Computed values

monoclinic ordered Zr₀.₂₅Ti₀.₇₅Si (Pm, no. 6)
functional: SevenNet-l3i5 (machine-learned potential)
shear modulus (Hill average): 79.77 GPa
Young's modulus (Hill average): 202.7 GPa
Poisson's ratio (Hill average): 0.270
longitudinal speed of sound in a polycrystal: 7.439 km/s
transverse speed of sound in a polycrystal: 4.174 km/s
elastic Debye temperature: 551.9 K

trigonal Ru₂CaS₆ (P3̄1m, no. 162)
functional: PBEsol
formation energy: -0.7 eV/atom

YAgOSe (R-3m)
functional: PBEsol
elastic constant C13: 78.23 GPa
elastic constant C33: 145.3 GPa
elastic constant C44: 62.17 GPa
Poisson's ratio (Hill average): 0.318
longitudinal speed of sound in a polycrystal: 4.809 km/s
transverse speed of sound in a polycrystal: 2.487 km/s

orthorhombic CoV₂Si₂ (Immm, no. 71)
functional: PET-OMat-S (machine-learned potential)
formation energy: -0.5 eV/atom

cubic MgCa₃Te₄ (P4̄3m, no. 215)
functional: r2SCAN
density: 3.265 g/cm³
mean distance to the nearest neighbour: 2.916 Å
lattice constant a: 6.932 Å
mean distance from Mg to its 4 nearest neighbours: 2.827 Å
mean distance from Ca to its 4 nearest neighbours: 3.064 Å

trigonal ordered In₀.₅Ga₀.₅P₀.₂₅As₀.₇₅ (P3m1, no. 156), at 4 GPa
functional: HSE06
volume: 24 Å³/atom

orthorhombic ScLa₃S₄ (Cmmm, no. 65)
functional: PBEsol
elastic Debye temperature: 326.7 K

hexagonal Mo₂P₃ (P6̄m2, no. 187), +1.5% biaxial strain in the (0001) plane
functional: revTPSS
density of states within about 0.2 eV of the Fermi level: 0.224 states/eV per atom
energy relative to the unstrained cell: 5.462 meV/atom
mean in-plane stress, positive in tension: 3.773 GPa

orthorhombic FeRuO₃ (Amm2, no. 38)
functional: HSE06
remark: not the ground state; doubtful
largest spin moment on one atom: 4.083 μB

InAlO3 (R3m), -3.6% biaxial strain in the (11-20) plane
functional: HSE06+BSE
refractive index at 589 nm with excitons: 1.961

rhombohedral AlPtSr₂ (R3m, no. 160), -1% uniaxial strain along [11-20]
functional: BEEF-vdW
volume: 34 Å³/atom

rhombohedral ordered SnS₀.₂Se₀.₄Te₀.₄ (R3m, no. 160)
functional: HSE06
remark: doubtful: this method may have relaxed the cell to another structure than the given one
calculated band gap: 0.4 eV

tetragonal Ru₂TbB₂ (I4/mmm, no. 139), on the lattice of TbFe2B2
functional: PBEsol+SOC
density of states within about 0.2 eV of the Fermi level: 1.749 states/eV per atom
largest spin moment on one atom: 5.821 μB
largest orbital moment on one atom, in size: 1.260 μB

cubic YLiTl₂I₆ (Fm3̄m, no. 225)
functional: r2SCAN
volume: 41 Å³/atom

tetragonal Al₅CuZr (P4/mmm, no. 123)
functional: r2SCAN-L
density of states within about 0.2 eV of the Fermi level: 0.534 states/eV per atom

K2TiH5 (P4/mmm)
functional: PET-OMat-S (machine-learned potential)
highest zone-centre vibration of the computed cell: 1798 cm⁻¹